DFT results

aluminum nitride, Mo incorporated on the Al sublattice, charge 0, spin 1/2, about Cs symmetry, nucleus: Mo with 5 N at 1.98 to 2.63 Å, part of the defect and with the most spin; HSE (remark: transition-metal guests' couplings missed their lab check; the ground state is unsure; the orbital term is left out, and may be large); principal ⁹⁵Mo hyperfine value (smallest in size): 46.0 MHz; principal ⁹⁵Mo hyperfine value (middle in size): 52.2 MHz; principal ⁹⁵Mo hyperfine value (largest in size): 129 MHz; core-polarization part of the isotropic ⁹⁵Mo hyperfine coupling: 15.5 MHz